Calculated properties

formula, space group, method, excess of the least direct gap over the band gap with spin-orbit coupling in HSE06 [eV]
ThNiSn, "F4̄3m, cubic", HSE06 with spin-orbit coupling, 0.08